According to HSE06 ΔSCF on r2SCAN geometries, an O atom (neighbours Ga at 1.92 Å (which has 5 O), In at 2.05 Å (5 O), In at 2.16 Å (6 O); 2.69 Å from the defect) at interstitial H (charge -1; as H on metal; nearest metals Zn at 1.5 Å, Ga at 2.1 Å, In at 2.6 Å, In at 3.2 Å and Ga at 3.5 Å) in amorphous In-Ga-Zn oxide (In:Ga:Zn = 2:1:1) (remark: not checked against measurements; a learned potential made the glass; usually not the lowest form at this charge; without the cell's charged background, about 0.2 eV higher per unit of positive charge) has an O 1s chemical shift in binding energy, referenced to the average of all O sites in the defect-free film of -0.38 eV.
According to TASK on r2SCAN geometries, Mo-doped SnO2 (P42/mnm, 6.25% of Sn sites substituted, 1.7×10²¹ cm⁻³) (periodic dopants in charge state q = 0, undoped lattice parameters from r2SCAN, w/o SOC) (remark: not checked against measurements) has a mean energy of the lowest majority-spin Mo d level in the conduction band (above the valence band edge) of 3.00 eV, a bottom of the lowest majority-spin Mo d level in the conduction band (above the valence band edge) of 2.98 eV, a top of the lowest majority-spin Mo d level in the conduction band (above the valence band edge) of 3.02 eV, an occupation of the lowest majority-spin Mo d state in the CB of 0.0 % and a share on Mo of the lowest majority-spin Mo d level in the conduction band of 77 %.
At the r2SCAN-D4//ωB97X-D3(BJ) level, the prereaction complex for the insertion TaBr5(g) + SiCl2(g) → Ta(SiBrCl2)Br4(g) (spin singlet) (remark: not checked against measurements) shows a H_rel (298 K, separated reactants as zero) of -70.3 kJ/mol.
According to rev-vdW-DF2, adsorbed H2 on Mo(110) with preadsorbed Cl at 5.3 atoms/nm² (in-plane cell area 1.12 nm²) has a nearest-neighbour H_ads–Mo_surf distance of 1.93 angstrom and a H-H bond length of the adsorbed species of 0.84 angstrom.